Computed values

Formula & Symmetry & Functional & Remark & Elastic stiffness constant C44 [GPa] & Poisson's ratio (Hill) & vL (polycrystal) [km/s] & Polycrystalline transverse sound velocity [km/s] & Debye temperature from elastic constants [K] \\
\hline
Mn6GaSn & P4/mmm & MACE-MPA-0 (machine-learned potential) & not the ground state & 97.76 & 0.244 & 4.737 & 2.755 & 380.4 \\